| Crystal | Symmetry | Theory | Total magnetic moment per atom [μB/atom] |
|---|---|---|---|
| rhombohedral Ti$_{25}$N$_{26}$ | R$\bar{3}$m | r2SCAN | 0.00 |